thermal ALD of CoSi2 on Co/Si-terminated CoSi2(110) from Co(CO)3(NO), then SiH3CH3, doses: 10 Pa for 2 s then 100 Pa for 10 s, with 5 s purges; a mean-field microkinetic model on RPBE//rev-vdW-DF2 (worse than guessing on published processes) (remark: this model missed its lab check; the model has no sink for the precursor's carbon, so any that stays limits growth; saturation is unsure, as dense layers rebuild the surface; no growth of CoSi2, with solid C favoured; that may be false, as this functional puts deposition too far uphill; not yet steady); net Co GPC at 300 °C 0.037 atoms/nm²; net Si GPC at 300 °C 0.042 atoms/nm²
thermally driven ALD of Co on Co(0001) with cobalt 2,4-pentanedionate, Co(C5H7O2)2, followed by Zn(C2H5)2, doses: 10 Pa for 2 s then 100 Pa for 10 s, with 5 s purges, acac: acetylacetonate; a mean-field microkinetic model on rev-vdW-DF2 (worse than guessing on published processes) (remark: this model missed its lab check; may miss an oxide, with no Hubbard U; the model has no sink for the precursor's carbon, so any that stays limits growth; saturation is unsure, as dense layers rebuild the surface; no growth of Co, with solid C favoured; that may be false, as this functional puts deposition too far uphill); net Co GPC at 300 °C 0.00 atoms/nm²; net Co GPC at 400 °C 0.00 atoms/nm²